Computed values

Task: estimate the LAK on r²SCAN geometries result for a Ga atom (neighbours O at 1.81, 1.85 and 1.88 Å; H at 1.60 Å; nearest metal Ga at 2.90 Å; 1.6 Å from the defect) at an O vacancy holding one H (charge +1; as H on metal; the missing O was bonded to 1 In, 2 Ga and 1 Zn; nearest metals Ga at 1.8 Å, Zn at 2.1 Å, In at 2.3 Å, Ga at 2.3 Å and Ga at 3.4 Å) in amorphous-phase InGaZnO4 (remark: such values missed their lab check; a learned potential made the glass).
Answer: ⁷¹Ga quadrupole coupling constant (C_Q) 8.5 MHz and asymmetry ηQ of the quadrupole coupling tensor 0.44

Task: estimate the LAK on r²SCAN geometries result for a Ga atom (bonded to 5 O; 3.00 Å from the defect) at interstitial H (charge -1; as a hydroxyl; nearest metals Ga at 2.5 Å, Ga at 2.5 Å, Ga at 2.8 Å, Ga at 3.0 Å and Ga at 3.0 Å) in amorphous-phase Ga2O3 (remark: such values missed their lab check; a learned potential made the glass; metals trap two of the electrons, and in HSE06 such forms are almost never as stable as charge +1; includes a lasting rearrangement of the glass).
Answer: ⁷¹Ga quadrupole coupling constant (C_Q) 12.8 MHz

Q: What does HSE06 on r²SCAN geometries give for a Ga atom (bonded to 5 O; 3.90 Å from the defect) at an O vacancy (charge 0; the missing O was bonded to 1 In and 2 Ga; nearest metals Ga at 1.3 Å, Ga at 1.7 Å, In at 2.5 Å, Ga at 3.1 Å and Ga at 3.4 Å) in amorphous In-Ga-Zn oxide (In:Ga:Zn = 1:4:1) (remark: such values missed their lab check; a learned potential made the glass)?
A: The ⁷¹Ga quadrupole coupling constant (C_Q) is 8.3 MHz.

Task: estimate the HSE06 on r²SCAN geometries result for a Ga atom (bonded to 5 O; 2.50 Å from the defect) at interstitial H (charge -1; as a hydroxyl; nearest metals Ga at 2.5 Å, Ga at 2.6 Å, Ga at 2.6 Å, Ga at 2.7 Å and Ga at 2.8 Å) in a-Ga-Zn-O (cation ratio Ga:Zn = 5:1) (remark: such values missed their lab check; a learned potential made the glass; metals trap two of the electrons, and in HSE06 such forms are almost never as stable as charge +1).
Answer: ⁷¹Ga quadrupole coupling constant (C_Q) 13.3 MHz

Q: What does r²SCAN give for a Ga atom (bonded to 5 O at 1.82 to 2.12 Å) in amorphous In-Ga-Zn oxide (In:Ga:Zn = 3:1:2) (defect-free, quenched sample 1) (remark: such values missed their lab check; a learned potential made the glass)?
A: The ⁷¹Ga quadrupole coupling constant (C_Q) is -17.7 MHz and the asymmetry ηQ of the quadrupole coupling tensor is 0.86.

Q: What does r²SCAN give for a Ga atom (bonded to 4 O; 3.31 Å from the defect) at an O vacancy (charge 0; the missing O was bonded to 4 Zn; nearest metals Zn at 1.4 Å, Zn at 1.9 Å, Zn at 1.9 Å, Ga at 3.3 Å and Zn at 3.5 Å) in a-Ga-Zn-O (cation ratio Ga:Zn = 1:5) (remark: such values missed their lab check; a learned potential made the glass; the sign means little, as η is near 1)?
A: The ⁷¹Ga quadrupole coupling constant (C_Q) is -16.9 MHz and the asymmetry ηQ of the quadrupole coupling tensor is 0.99.

Q: What does LAK on r²SCAN geometries give for a Ga atom (neighbours O at 1.84, 1.87 and 1.87 Å; H at 1.57 Å; nearest metal In at 3.01 Å; 1.57 Å from the defect) at an O vacancy holding one H (charge +1; as H on metal; the missing O was bonded to 2 Ga and 1 Zn; nearest metals Ga at 1.8 Å, Zn at 2.1 Å, Ga at 2.3 Å, Zn at 2.9 Å and In at 3.2 Å) in amorphous In-Ga-Zn oxide (In:Ga:Zn = 2:1:2) (remark: such values missed their lab check; a learned potential made the glass; the sign means little, as η is near 1)?
A: The ⁷¹Ga quadrupole coupling constant (C_Q) is 12.7 MHz and the asymmetry ηQ of the quadrupole coupling tensor is 0.96.

Q: What does LAK on r²SCAN geometries give for a Ga atom (bonded to 6 O at 1.87 to 2.33 Å) in a-In-Ga-O (cation ratio In:Ga = 1:1) (defect-free, melt-quenched sample 4) (remark: such values missed their lab check; a learned potential made the glass; the sign means little, as η is near 1)?
A: The ⁷¹Ga quadrupole coupling constant (C_Q) is 15.4 MHz.

Q: What does r²SCAN with semicore states give for a Ga atom (bonded to 4 O at 1.83 to 1.87 Å) (the higher in coupling of 2 such) in amorphous In-Ga-Zn oxide (In:Ga:Zn = 1:3:2) (defect-free, quenched sample 5) (remark: such values missed their lab check; a learned potential made the glass)?
A: The ⁷¹Ga quadrupole coupling constant (C_Q) is 17.4 MHz.

Q: What does HSE06 on r²SCAN geometries give for a Ga atom (bonded to 4 O at 1.79 to 1.89 Å) in non-crystalline In–Ga–Zn oxide with [In]:[Ga]:[Zn] = 1:2:1 (defect-free, melt-quenched sample 3) (remark: such values missed their lab check; a learned potential made the glass)?
A: The ⁷¹Ga quadrupole coupling constant (C_Q) is 20.1 MHz.

Task: estimate the LAK on r²SCAN geometries result for a Ga atom (bonded to 4 O at 1.83 to 1.89 Å) in non-crystalline In–Ga–Zn oxide with [In]:[Ga]:[Zn] = 2:2:1 (defect-free, melt-quenched sample 6) (remark: such values missed their lab check; a learned potential made the glass).
Answer: ⁷¹Ga quadrupole coupling constant (C_Q) -11.7 MHz